DFT results

| compound | case | theory | remark | isotropic ²⁹Si hyperfine coupling a [MHz] | axial ²⁹Si hyperfine coupling b (A∥ = a + 2b) [MHz] |
|---|---|---|---|---|---|
| c-elemental silicon | Ge at an interstitial site (Ge_i), charge +1, spin 1/2, about C3v symmetry, nucleus: Si with 4 Si at 2.35 to 2.38 Å, 5.09 Å from the atom with the most spin | DD-PBE0 on HSE06 geometries | this charge is never the stable one; probably depends on the cell's size; rough, as it's sensitive to the k-mesh; the isotropic part lacks core polarization | -17.9 | -3.01 |